Calculated properties

Task: estimate the RPBE result for B_i diffusion in face-centered cubic elemental silver (path: the lowest for long-range travel) (remark: a doubtful electronic state; the same calculation in PBEsol missed its lab check).
Answer: lowest principal value of the saddle's elastic dipole less the ground state's orientation average (positive if it expands the crystal) -2.4 eV, middle principal value of the saddle's elastic dipole less the ground state's orientation average (positive if it expands the crystal) -1.4 eV and highest principal value of the saddle's elastic dipole less the ground state's orientation average (positive if it expands the crystal) 9.8 eV

Q: What does HSE06 give for interstitial F in amorphous In-Ga oxide (In:Ga = 2:1) (at a site where it rests at charge -1 as a fluoride ion, with F bonded to Ga at 2.05 Å, In at 2.17 Å, In at 2.59 Å, Fermi level at the conduction band minimum, against ½F2) (remark: a learned potential made the glass; not checked against measurements; one site in one model)?
A: The formation energy (charge -1) is -2.58 eV.

Task: estimate the r2SCAN+rVV10 result for N-adsorbed Mo(110) (θ = 10.7 N/nm², initially adsorbate-free surface) (A = 0.84 nm² per surface cell) (remark: a rebuilt layer, which a real surface needn't reach; from a provisional projection).
Answer: mean ICOHP of the intact back bonds to Mo before the modification (surface Mo bonded to 1 N of the added atoms) -2.08 eV and mean ICOHP of the intact back bonds to Mo after the modification (surface Mo bonded to 1 N of the added atoms) -1.82 eV

Q: What does r2SCAN+rVV10//rev-vdW-DF2 give for the reaction cyclo[CH(SiH2)CHCHCHCH]* → (Cp)* + SiH2* on Si-terminated ZrSi2(021) (axes c < a < b) (remark: the same calculation in rev-vdW-DF2 missed its lab check)?
A: The activation barrier from the adsorbed reactant is 0.78 eV.

Task: estimate the ωB97X-D3(BJ) result for gaseous SiClBrI2 (name: bromochlorodiiodosilane).
Answer: Hirshfeld charge on the Si atom 0.22 e, Hirshfeld charge on the Cl atom -0.09 e, Hirshfeld charge on the Br atom -0.07 e and Hirshfeld charge on each I atom -0.03 e

Q: What does r²SCAN give for the γ-line for a rigid shift of 1/2[1-10] on the (111) plane of silicon carbide (SiC) (space group F-43m, #216) (shuffle set, free-electron concentration of 2×10²⁰ cm⁻³)?
A: The slip vector length is 3.080 Å.

Q: What does ωB97M-V//r2SCAN+rVV10 give for the reaction Mg* + Cl* + C2H6(g) → Mg(C2H5)* + HCl(g) at a top Mg atom (originally bonded to 5 Cl) on (10-14)-oriented MgCl2 surface (A = 1.56 nm² per surface cell) (remark: not checked against measurements)?
A: The reaction energy of the ligand's uptake is 2.86 eV.

Q: What does r2SCAN+rVV10 give for a freestanding (110)-oriented monoclinic HfO2 (P21/c) thin film with a thickness of 16 cation layers (without adsorbed species) (remark: the same calculation in HSE06 missed its lab check; the k-mesh can miss a band edge)?
A: The ionisation energy (from the bulk band edge, mean of both faces) is 6.21 eV.

Task: estimate the ωB97M-V//ωB97X-D3(BJ) result for the gas-phase ion-pair formation e⁻ + MoCl2(NMe2) → MoCl2⁻ + NMe2⁺ + e⁻ (remark: not checked against measurements; a ground state's spin is unsure; the ion is taken intact, though it has a lower isomer).
Answer: thermochemical threshold energy at 0 K 9.78 eV

Task: estimate the r2SCAN+rVV10 result for a 4-atom Sb nanocluster on the CH3-capped Si(111) surface, one CH3 per top Si atom (non-reacted adsorption configuration) (remark: this method missed its lab check).
Answer: energy of the heaped or upright form less the flat-lying form -1.69 eV

Task: estimate the ωB97M-V//ωB97X-D3(BJ) result for the gas-phase dissociation Mn(CO)3 → Mn(CO)2 + CO (remark: not checked against measurements).
Answer: bond dissociation energy at 0 K 0.90 eV

Q: What does PBEsol + transition-state theory with r2SCAN vibrations give for the Au adatom on Al/Au-terminated fluorite AuAl2(110) (ideal bulk termination) (remark: the same calculation in r2SCAN missed its lab check on pure metals' adatoms; may depend on the cell's size; this ideal face wouldn't be stable in equilibrium)?
A: The log10 of the defect's own diffusion coefficient in cm²/s at 300 °C (across [-110]) is -12.5.

Task: estimate the transition-state theory on rev-vdW-DF2//r2SCAN+rVV10 result for SnCl4 adsorbed on dehydrated surface of amorphous SiO2 bearing strained, exposed Si centers and 1.4 free OH groups per square nanometer (slab cell with a surface area of 1.45 nm²) (remark: not checked against measurements; one patch of a glass that a learned potential made; the slab has a lower form).
Answer: Arrhenius activation energy of molecular desorption (250 °C) 0.58 eV, log10 of the rate constant of molecular desorption in s⁻¹ (150 °C) 10.0, log10 of the rate constant of molecular desorption in s⁻¹ (250 °C) 11.3, log10 of the rate constant of molecular desorption in s⁻¹ (350 °C) 12.2 and log10 of the rate constant of molecular desorption in s⁻¹ (450 °C) 12.8

Q: What does r²SCAN give for an O atom (neighbours Ga at 1.89 Å (which has 4 O), Zn at 1.97 Å (4 O), Ga at 2.01 Å (5 O), In at 2.23 Å (5 O); 3.13 Å from the defect) at an O vacancy (charge +2; the missing O was bonded to 2 In and 1 Zn; nearest metals In at 2.2 Å, In at 2.5 Å, Zn at 2.7 Å, Ga at 3.4 Å and Ga at 3.5 Å) in amorphous indium gallium zinc oxide with an atomic ratio of In:Ga:Zn = 1:3:2 (remark: not checked against measurements; a learned potential made the glass; includes a lasting rearrangement of the glass; without the cell's charged background, about 0.2 eV higher per unit of positive charge; with the core hole its sign may differ)?
A: The initial-state O 1s binding-energy shift (relative to its element's mean in the defect-free film) is 0.72 eV and the initial-state O 1s binding-energy shift (relative to the same atom without the defect) is 0.64 eV.

Q: What does r²SCAN give for a primary N recoil in silicon nitride (Si3N4) (β-phase Si3N4, 17.2 eV primary knock-on atom from a site off the C3 axes, 3-fold coordinated by Si, 182-atom simulation cell at 0 K, launched roughly 3° off [-1010], 55° from head-on with a bonded neighbour, aimed to miss the N atom 4.1 Å ahead by 0.5 Å, one run) (remark: not checked against measurements)?
A: The potential energy over the perfect crystal's (at the trajectory's highest frame) is 14.68 eV.

Q: What does ωB97M-V//ωB97X-D3(BJ) give for gaseous Co(CO)3 (name: tricarbonylcobalt)?
A: The Co 3d share of the extra electron's orbital in the relaxed anion is 84 %, the Co 4s share of the extra electron's orbital in the relaxed anion is 8 % and the root-mean-square radius of the extra electron's orbital in the relaxed anion is 1.1 Å.

Q: What does rev-vdW-DF2 give for a bilayer of H-MoSTe (Te-Mo-S from the bottom) on WSe2 in AbA BcB stacking (stacking sequence read from the bottom up, capital letters denote anions, lattice-matched by strain) (remark: not checked against measurements)?
A: The electrostatic potential step (vacuum above minus below) is -1405.7 mV, the interlayer shear mode of rigid layers is 14.5 cm-1 and the interlayer breathing mode of rigid layers is 26.7 cm-1.

Q: What does transition-state theory on r2SCAN+rVV10 give for the reaction C4H9S* → C4H8 + S* + H* at a full inhibitor layer of butanethiol (bound by BuSH + OH* → C4H9S* + H2O; 5.2 per nm²) on OH-terminated amorphous InGaZnO4 (6.9 OH nm⁻²) (slab cell with a surface area of 1.16 nm²) (remark: this method missed its lab check on layers' densities and losses; one patch of a glass that a learned potential made; other bonds change too; the slab has a lower form; with estimated vibrations)?
A: The log10 of the prefactor of the forward reaction in s⁻¹ (250 °C) is 12.9 and the log10 of the rate constant of the forward reaction in s⁻¹ (250 °C) is -4.9.

Task: estimate the HSE06+rVV10 on r2SCAN+rVV10 geometries result for one Ti atom on free-standing monolayer h-BN with a 21.8° tilt boundary of pentagons and heptagons, with N-N bonds (remark: not checked against measurements; a lower path may be missing; a trap on the path costs more to leave; from below, a trap on the path costs more to leave; the highest hop lies on one face, not in the crossing).
Answer: barrier to pass through the sheet from where it lands (from above) 0.58 eV and barrier to pass through the sheet from where it lands (from below) 0.60 eV

Task: estimate the ωB97X-D3(BJ) result for gaseous HfH2Cl2⁺ (doublet, rearranged, cation of: dichlorodihydridohafnium).
Answer: shortest Hf-H distance 2.337 Å and shortest Hf-Cl distance 2.250 Å

Q: What does r2SCAN+rVV10//rev-vdW-DF2 give for the formation of HCO* and OH* from HCOOH* on rhodium (111) precovered with CO at an areal density of 6.0 × 10¹⁴ cm⁻² (lateral cell area: 1.01 nm²) (remark: the same calculation in rev-vdW-DF2 missed its lab check on clean surfaces' barriers; the barrier may be too high, as the path starts above the reactants' lowest state; the slab's lower magnetic state isn't used; the clean surface's value is doubtful)?
A: The energy of the transition state less that on the clean surface, both relative to the gas is -0.03 eV.

Task: estimate the PBE0-D3(BJ)//ωB97X-D3(BJ) result for the gas-phase dissociative electron attachment e⁻ + InMe2(iPr) → InMe2 + iPr⁻ (remark: not checked against measurements).
Answer: thermochemical threshold energy at 0 K 2.53 eV

Task: estimate the r2SCAN+rVV10 result for single Li atom on freestanding pristine hexagonal bilayer SiO2 (relaxed adsorption geometry) (remark: this method missed its lab check).
Answer: distance from the sheet's mid-plane 2.60 Å

Task: estimate the ωB97M-V//ωB97X-D3(BJ) result for the gas-phase dissociation Ir(acac)(cod)⁻ → Ir(cod) + acac⁻ (acac: acetylacetonato, cod: 1,5-cyclooctadiene) (remark: not checked against measurements).
Answer: dissociation energy at 0 K 2.64 eV